Computed values

Compound, Symmetry, System, Functional, Remark, Result
amorphous Ga-Zn oxide (Ga:Zn = 1:5), -, "O atom (neighbours Ga at 1.86 Å (which has 5 O), Ga at 1.90 Å (4 O), Zn at 2.04 Å (4 O), Zn at 2.17 Å (4 O)), defect-free, quenched sample 6", LAK ΔSCF on r²SCAN geometries, not checked against measurements; a learned potential made the glass, core-electron binding energy shift ΔCEBE of O 1s from the O mean in the defect-free film 0.92 eV
a-HfO₂/a-Al₂O₃ stack, -, O atom (bonded to 1 Al at 1.75 Å and 2 Hf at 2.01 to 2.56 Å; 3.1 Å from the defect's centre; 1.3 Å into the amorphous Al2O3 from the interface) at an O vacancy (charge 0; 0.5 Å into the amorphous Al2O3 from the interface) in a stack, HSE06 ΔSCF, atoms' shifts narrowly missed their lab check; one small model of the interface, ΔBE(O 1s) vs. the interior mean of defect-free amorphous Al₂O₃ -0.71 eV
a-InGaZnO (In:Ga:Zn = 1:1:4), -, hydroxyl's O at interstitial H (charge +1), LAK ΔSCF on r²SCAN geometries, "a learned potential made the glass; without the cell's charged background, about 0.2 eV higher per unit of positive charge; most sites include a lasting rearrangement of the glass", "O 1s BE shift vs. the defect-free film's O mean (average of 23 sites) 1.55 eV; shift in O 1s core-electron binding energy (ΔCEBE) from the O average of the film without defects, minimum of 23 sites 0.39 eV; O 1s BE shift vs. the defect-free film's O mean (highest of 23 sites) 2.27 eV; chemical shift of the O 1s binding energy with respect to its average in the defect-free film, averaged over the 4 O atoms bound to 1 Ga and 2 Zn 1.81 eV; chemical shift of the O 1s binding energy with respect to its average in the defect-free film, averaged over the 6 O atoms bound to 1 In and 2 Zn 1.49 eV; O 1s XPS binding-energy shift from the element's average in the defect-free film (mean over the 5 sites 3-fold coordinated by Zn) 1.43 eV"
hydrogen-terminated silicon (110) with one hydrogen atom on each outermost silicon atom, -, "O atom (in HO4Ru; bonded to Ru, and to Si of the surface; O-Ru 1.99 Å, O-surface Si 1.63 Å) of reacted RuO4 (split into HO3Ru (with H from the slab, on Si) and O (on Si)), θ = 0.80 nm⁻²", HSE06 ΔSCF on r²SCAN+rVV10 geometries, not checked against measurements; other products may be lower, O 1s core-electron binding energy shift (ΔCEBE) relative to O bound to Ru in an isolated RuO₄ molecule -5.88 eV
bare monoclinic-phase HfO₂ (001) substrate, -, "O atom (bonded to 2 H, and to 2 Hf of the surface; donating an H bond to O) of intact adsorbed H2O, θ = 0.95 nm⁻²", r²SCAN ΔSCF on r²SCAN+rVV10 geometries, "not checked against measurements; the surface is metastable, as it has a lower form; at best metastable, as a reacted form is lower", shift in O 1s core ionisation energy relative to oxygen attached to 2 H in H₂O gas 0.03 eV; initial-state O 1s chemical shift referenced to O bonded to 2 H atoms in the free H₂O molecule 2.69 eV; screening contribution to the O 1s binding energy shift with respect to O bound to 2 H atoms in gaseous H₂O -2.66 eV
pristine Ta(110), -, "O atom (bonded to C, and to 3 Ta of the surface) of intact adsorbed HCOOH, θ = 0.81 nm⁻²", r²SCAN ΔSCF on r²SCAN+rVV10 geometries, not checked against measurements, "BE(O 1s) + Φ(adsorbate-free surface) − BE(O 1s, O bonded to C in HCOOH gas) -1.82 eV; O 1s BE shift, initial-state part (adsorbate-free surface WF added, reference: O bonded to C in gas-phase HCOOH) 2.44 eV; O 1s BE shift due to final-state effects, referenced to O bound to C in HCOOH vapor (WF of the adsorbate-free surface added to the BE) -4.26 eV"
alpha-Al₂O₃, R3̄c, "complex of La on the Al site and F on the O site, charge -1, atom: O with 3 Al at 1.83 to 1.86 Å, 1 F at 2.22 Å and 1 La at 2.59 Å, 2.2 Å from the defect", r²SCAN ΔSCF, such values missed their lab check, O 1s BE shift vs. pristine crystal -1.33 eV; initial-state contribution to the O 1s core-level shift relative to the perfect crystal -1.25 eV; core-hole screening component of the oxygen 1s XPS chemical shift vs. the defect-free crystal -0.08 eV
hydroxylated h-La₂O₃(0001) with 10.0 OH nm⁻², -, "O atom (in C4H10AlO; bonded to C and Al, and to La of the surface; accepting 2 H bonds from O) of the adsorbed product of the step O-H* + AlMe2(OiPr) → O-AlMe(OiPr)* + CH4, θ = 0.83 nm⁻²", HSE06 ΔSCF on r²SCAN+rVV10 geometries, "not checked against measurements; one of several forms of this termination; the surface is metastable, as it has a lower form; the product may have lower forms; a little less sure, as it converged slowly", O 1s CLS vs. the central O of C–O–Al in gaseous Me2AlOiPr -1.75 eV
W(110)/a-Al₂O₃/W(110) MIM structure with 6.2 added oxygen atoms per nm², -, O atom (bonded to 1 Al at 1.84 Å and 3 W at 2.10 to 2.21 Å; 3.3 Å from the defect's centre; 1.3 Å outside the electrode's outer plane) at an O vacancy (1.4 Å outside the electrode's outer plane) in a stack, PBEsol ΔSCF on r²SCAN geometries, "atoms' shifts narrowly missed their lab check; one small model of the interface; the stack has a lower, rebuilt form", "ΔE_B(O 1s) relative to the same atom in the defect-free system 0.07 eV; O 1s chemical shift due to initial-state effects, relative to the same atom in the defect-free system 0.05 eV; final-state term of ΔE_B(O 1s) relative to the same atom in the defect-free model 0.02 eV"
baddeleyite (ZrO₂), -, "complex of H in an interstitial position and Ca on the Zr site, charge -1, atom: O with 3 Zr at 2.10 to 2.21 Å and 1 Ca at 2.29 Å, 2.3 Å from the defect", r²SCAN ΔSCF, such values missed their lab check, ΔE_B(O 1s) relative to the same site in the perfect lattice -0.58 eV; O 1s core-level binding energy shift relative to the average over O sites in the perfect crystal -0.36 eV; initial-state contribution to the O 1s core-level shift relative to the same site in the perfect crystal -0.61 eV; final-state contribution to the O 1s core-level shift relative to the same site in the perfect crystal 0.03 eV
a-InGaZnO (In:Ga:Zn = 1:2:1), -, "O atom (of a hydroxyl; neighbours Zn at 2.02 Å (which has 4 O), In at 2.22 Å (6 O), In at 2.28 Å (6 O); H at 0.989 Å; 0.99 Å from the defect) at interstitial H (charge -1; as a hydroxyl; nearest metals Zn at 2.3 Å, Ga at 2.6 Å, In at 2.7 Å, In at 2.7 Å and In at 2.8 Å)", r²SCAN ΔSCF, "a learned potential made the glass; metals trap two of the electrons, and in HSE06 such forms are almost never as stable as charge +1; includes a lasting rearrangement of the glass; without the cell's charged background, about 0.2 eV higher per unit of positive charge", core-electron binding energy shift ΔCEBE of O 1s from the O mean in the defect-free film 1.21 eV
nitrided SiO₂ on the 4H-SiC{0001} faces, -, O atom (bonded to 3 Si at 1.75 to 1.76 Å; 4.2 Å from the defect's centre; 3.1 Å into the amorphous SiO2 from the interface at the Si face (0001) of 4H-SiC) at an O vacancy (charge +1; spin moment 1 μB; 5.4 Å into the amorphous SiO2 from the interface at the C face (000-1) of 4H-SiC) in a stack, PBEsol ΔSCF on HSE06 geometries, atoms' shifts narrowly missed their lab check; one small model of the interface; the mean of any spin-split line; the carrier is trapped on other atoms nearby; not converged with the cell's size, ΔE_B(O 1s) relative to the same atom in the defect-free system 2.53 eV
low-density amorphous InGaZnO₄ (5.24 g/cm³), -, "O atom (of a hydroxyl; neighbours Zn at 2.00 Å (which has 4 O), Zn at 2.06 Å (4 O), Zn at 2.11 Å (4 O); H at 0.987 Å; 0.99 Å from the defect) at interstitial H (charge +1; as a hydroxyl; nearest metals Zn at 2.4 Å, Zn at 2.4 Å, Zn at 2.7 Å, In at 2.8 Å and Ga at 2.9 Å)", HSE06 ΔSCF on r²SCAN geometries, "a learned potential made the glass; includes a lasting rearrangement of the glass; without the cell's charged background, about 0.2 eV higher per unit of positive charge", core-electron binding energy shift ΔCEBE of O 1s from the O mean in the defect-free film 0.87 eV
"Y₂O₃(111) (bixbyite, hydroxylated, bridging OH: 3.1 nm⁻²)", -, "O atom (in C2H5O; bonded to C, and to Y of the surface; accepting 2 H bonds from O) of reacted EtOH (split into C2H5O (on Y) and H (on O)), θ = 0.52 nm⁻²", r²SCAN ΔSCF on r²SCAN+rVV10 geometries, not checked against measurements; other products may be lower, O 1s binding energy shift referenced to O bonded to H and C in gaseous ethanol -4.66 eV; initial-state part of the O 1s shift (relative to O bonded to H and C in gaseous EtOH) -2.25 eV; final-state (screening) part of the O 1s shift (relative to O bonded to H and C in gaseous EtOH) -2.41 eV
a-Al₂O₃/a-InGaZn₄O₇ stack, -, "O atom (bonded to 1 Al at 1.79 Å, 2 Zn at 1.93 to 1.97 Å and 1 Mg at 2.17 Å; bonded to the added Mg; 0.5 Å into the amorphous InGaZn4O7 from the interface) at Mg on Zn's site with added H (charge +1; 2.2 Å into the amorphous InGaZn4O7 from the interface) in a stack", r²SCAN ΔSCF on HSE06 geometries, atoms' shifts narrowly missed their lab check; one small model of the interface, ΔBE(O 1s) vs. the interior mean of defect-free amorphous InGaZn₄O₇ 0.81 eV
amorphous SiO2 on amorphous InGaZnO4, -, O atom (bonded to 2 Si at 1.79 to 1.91 Å and 1 In at 2.19 Å; 2.4 Å from the defect's centre; 0.4 Å into the amorphous SiO2 from the interface) at interstitial O (charge -2; 1.6 Å into the amorphous SiO2 from the interface) in a stack, r²SCAN ΔSCF on HSE06 geometries, atoms' shifts narrowly missed their lab check; one small model of the interface; includes a wider rearrangement of the stack; atoms move off their sites, ΔE_B(O 1s) relative to the same atom in the defect-free system -2.64 eV